Calculated properties

## wurtzite gallium nitride in #186, (P_N + Cd_Ga) complex, charge 0, spin 1/2, about Cs symmetry, nucleus: N with 3 Ga at 1.90 to 1.92 Å and 1 Cd at 2.13 Å, 3.46 Å from the atom with the most spin, mean of 3 alike
r2SCAN on HSE06 geometries results
remark: in a test radical the isotropic part was over 25% off the all-electron value
¹⁴N isotropic hyperfine coupling constant: 5.93 MHz
dipolar hyperfine coupling T of ¹⁴N (A∥ = A_iso + 2T): 3.97 MHz

## wurtzite aluminum nitride in #186, (Zr_Al + Y_Al) complex, charge 0, spin 1/2, about Cs symmetry, nucleus: N with 2 Al at 1.82 Å, 1 Zr at 2.14 Å and 1 Y at 2.17 Å, 2.14 Å from the atom with the most spin
PBEsol on HSE06 geometries results
¹⁴N isotropic hyperfine coupling constant: -2.12 MHz
dipolar hyperfine coupling T of ¹⁴N (A∥ = A_iso + 2T): 2.17 MHz
¹⁴N nuclear quadrupole coupling constant: -1.10 MHz
local spin population from Voronoi analysis: 0.075 electrons